compound & space group & case & functional & remark & result \\
\hline
wurtzite ZnO & P63mc & Sb on Zn's site, charge +2, 1 unpaired electron, no free-carrier scattering, 1e20 defects/cm³ & PBEsol (partly with r2SCAN force constants) + T-matrix and Boltzmann transport & the same calculation in r2SCAN missed its lab check on dopants that give free carriers; the defect's scattering is probably a little low; leaves out scattering by the defect's spin or reorientation; the longest shear waves are probably too slow & mean inverse phonon lifetime at 0.5 THz from defect-induced force-constant changes alone 0.72 ns⁻¹; mean inverse phonon lifetime at 1 THz from defect-induced force-constant changes alone 11 ns⁻¹ \\
zincblende Ge$_{0.5}$Si$_{0.5}$ & F$\bar{4}$3m, no. 216 & point defect $\mathrm{Cr_{i}}$, ordered structure, charge state +1, 5 unpaired electrons, free-carrier scattering neglected, defect concentration 1 × 10²⁰ cm⁻³ & PBEsol (partly with r2SCAN force constants) + T-matrix and Boltzmann transport & the same calculation in r2SCAN missed its lab check on dopants that give free carriers; leaves out scattering by the defect's spin or reorientation; the real, disordered material conducts heat much less well & mean inverse phonon lifetime at 0.5 THz from defect-induced force-constant changes alone 0.0055 ns⁻¹; mean inverse phonon lifetime at 1 THz from defect-induced force-constant changes alone 0.084 ns⁻¹; mean inverse phonon lifetime at 1.5 THz from defect-induced force-constant changes alone 0.46 ns⁻¹; mean inverse phonon lifetime at 2 THz from defect-induced force-constant changes alone 3.6 ns⁻¹; mean inverse phonon lifetime at 3 THz from defect-induced force-constant changes alone 26 ns⁻¹; mean inverse phonon lifetime at 4 THz from defect-induced force-constant changes alone 37 ns⁻¹ \\
ZnInGaO$_{4}$ & R3m, no. 160 & point defect $\mathrm{Nb_{In}}$, modeled as ordered, q = +2 defects at 1E20/cm³, no phonon scattering by electrons or holes & PBEsol (partly with r2SCAN force constants) + T-matrix and Boltzmann transport & the same calculation in r2SCAN missed its lab check on dopants that give free carriers; the defect's scattering is probably a little low; the change in the bonds probably reaches beyond the atoms calculated; the real, disordered material conducts heat much less well & mean inverse phonon lifetime at 1 THz from defect-induced force-constant changes alone 0.51 ns⁻¹; mean inverse phonon lifetime at 1.5 THz from defect-induced force-constant changes alone 4.4 ns⁻¹; mean inverse phonon lifetime at 2 THz from defect-induced force-constant changes alone 47 ns⁻¹ \\
4H-SiC & - & point defect $\mathrm{Cr_{C}}$, polytype 4H, cubic-like (k) C position, uncharged, 2 unpaired e⁻, Cr displaced on relaxation to an interstitial-like position next to the vacated site, 1E20 defects/cm3 & r2SCAN + T-matrix and Boltzmann transport & this method missed its lab check; leaves out scattering by the defect's spin or reorientation & mean inverse phonon lifetime at 2 THz from defect-induced force-constant changes alone 0.43 ns⁻¹; mean inverse phonon lifetime at 3 THz from defect-induced force-constant changes alone 2.5 ns⁻¹; mean inverse phonon lifetime at 4 THz from defect-induced force-constant changes alone 10 ns⁻¹; mean inverse phonon lifetime at 6 THz from defect-induced force-constant changes alone 130 ns⁻¹; mean inverse phonon lifetime at 8 THz from defect-induced force-constant changes alone 200 ns⁻¹; mean inverse phonon lifetime at 12 THz from defect-induced force-constant changes alone 170 ns⁻¹ \\